AuPtPdTi (space group I-4m2) / EAM (force field) / elastic modulus C44: 58.57 GPa / ν (Hill average): 0.409 / longitudinal wave velocity of the polycrystalline aggregate: 3.930 km s⁻¹ / polycrystalline transverse sound velocity: 1.544 km s⁻¹ / elastic Debye temperature θ_D: 206.1 K
NbTa3Li4O12 (space group Im-3m) / DFT-PBEsol / formation energy per atom: -2.6 eV per atom
Ag (space group Fm-3m), -2% uniaxial strain along [110] / DFT-PBEsol / electron-phonon coupling parameter: 0.122 / electron mean free path at 300 K: 53.72 nm; vs expt.: unstrained Ag (Fm-3m): electron–phonon coupling constant 0.13 (recommended thermodynamic lambda)
SnSr4Te5 (space group I4/mmm), +0.75% uniaxial strain along [001] / DFT-HSE06 / calculated energy band gap: 1.2 eV
GaK2F5 (space group P4/mmm) / DFT-r2SCAN / m_e*: 0.59 m_0
Zr3Mg (space group I4/mmm), +1.5% biaxial strain in the (001) plane, other dimensions held / DFT-r2SCAN / min. optical phonon freq. at Γ (imag. as negative): 105.8 cm^-1
Ag5Pd (space group R32) / AM05 / electronic density of states near the Fermi level (within about 0.2 eV): 0.291 states/eV per atom
ordered Cd0.5Hg0.5Te (space group R3m) / MACE-MPA-0 (machine-learned potential) / average volume per atom: 37 Å3/atom
LiH3N3C3O3Cl (space group R3m) / HISS / calculated E_g (direct): 7.175 eV
ordered CdSe0.5Te0.5 (space group R3m), +2% uniaxial strain along [0001] / PBEsol on HSE06 bands + spin-orbit coupling / electron mobility (directional average, 300 K): 955.8 cm²/(V s) / longitudinal electron mobility (parallel to stress, 300 K): 991.0 cm²/(V s) / average electron mobility perpendicular to the stress at 300 K: 938.2 cm²/(V s) / 300 K hole mobility μ_p, avg. over crystal directions: 117.0 cm²/(V s) / hole mobility parallel to the applied stress at 300 K: 24.08 cm²/(V s) / average hole mobility perpendicular to the stress at 300 K: 163.4 cm²/(V s)
In2Cu2MgS5 (space group Cm), +1.5% biaxial strain in the (010) plane / DFT-r2SCAN (remark: without LO-TO splitting) / highest optical phonon frequency at Γ: 371 cm^-1
AlCo2La2Si (space group P4mm) / MACE-MPA-0 (machine-learned potential) / average volume per atom: 21 Å3/atom
SnIrNb6 (space group Pm-3) / r2SCAN+SOC / electronic density of states near the Fermi level (within about 0.2 eV): 1.000 states/eV per atom
AgHfPO5 (space group C2/c) / TM / calculated energy band gap: 2.8 eV
Rh4Fe (space group I4/m) / DFT-r2SCAN (remark: not the ground state) / density: 11.46 g/cm³ / average nearest-neighbor distance: 2.653 Å / unit cell dimension a: 5.970 Å / cell parameter along the c axis: 3.802 Å / mean separation ⟨d⟩ between rhodium and its 12 closest neighbors: 2.677 Å
Zn4HfSc (space group P4/mmm) / AM05 / electronic density of states near the Fermi level (within about 0.2 eV): 0.666 states/eV per atom
TiCu5 (space group Cmmm) / DFT-HSE06 / calculated energy band gap: 0.0 eV
Cu2Hf (space group P6/mmm), +1.5% biaxial strain in the (0001) plane / DFT-HSE06 (remark: without LO-TO splitting) / highest optical phonon frequency at Γ: 209 cm^-1
BaCsN3O6 (space group R3) / DFT-r2SCAN / min. optical phonon freq. at Γ (imag. as negative): 39.69 cm^-1 / direction-averaged optical dielectric constant: 2.349 / isotropically averaged refractive index n(λ → ∞): 1.532 / birefringence (n_e − n_o): 0.034
ordered In0.75Al0.25Sb (space group R3m) / DD-r2SCANH+SOC / calculated energy band gap: 0.5 eV
Ni4Cr (space group I4/m) / mBEEF (remark: doubtful: it includes the strain energy of another functional's geometry) / formation energy per atom: 0.1 eV per atom
NiGaP (space group F-43m) / DFT-r2SCAN / average volume per atom: 14 Å3/atom
KB3S5 (space group P1), -1.2% uniaxial strain along [010] / DFT-HSE06 (remark: without LO-TO splitting) / highest optical phonon frequency at Γ: 991 cm^-1
CoNiCuSn2 (space group P3m1) / PET-OMat-S (machine-learned potential) / Hill-averaged shear modulus G_H: 48.63 GPa / Young's modulus (Voigt–Reuss–Hill average): 128.7 GPa / elastic modulus C11: 194.3 GPa / elastic modulus C12: 111.7 GPa / elastic modulus C13: 67.81 GPa / elastic modulus C33: 210.6 GPa
CuNa4RbO2Se (space group P4/mmm) / r2SCAN+D3(BJ) / calculated E_g (direct): 1.954 eV
PtS2Cl2 (space group C2/m), +2.4% uniaxial strain along [010] / vdW-DF3-opt2 (remark: without LO-TO splitting) / highest optical phonon frequency at Γ: 431 cm^-1
RhTiSc (space group P4/nmm) / DFT-PBEsol / min. optical phonon freq. at Γ (imag. as negative): 76.20 cm^-1
Zn2Ge (space group Fm-3m) / DFT-HSE06 / elastic modulus C44: 33.25 GPa / ν (Hill average): 0.329 / longitudinal wave velocity of the polycrystalline aggregate: 4.070 km s⁻¹ / polycrystalline transverse sound velocity: 2.055 km s⁻¹ / elastic Debye temperature θ_D: 260.8 K
ordered Rb0.5Cs0.5O3 (space group Cmmm) / vdW-DF3-opt2 / average volume per atom: 19 Å3/atom
Nb2TaTiGe2 (space group P4mm) / PBEsol+DMFT / long-time d-shell moment in the paramagnet (maximum over sites): 0.106 μB / maximum instantaneous local moment of a d shell: 1.707 μB / quasiparticle mass renormalisation: 1.106
FrRbAg2Te2 (space group P-3m1), at 4.5 GPa / TPSS / average volume per atom: 32 Å3/atom
Pb3MgPtTe5 (space group R3m) / DFT-PBEsol / min. optical phonon freq. at Γ (imag. as negative): 31.20 cm^-1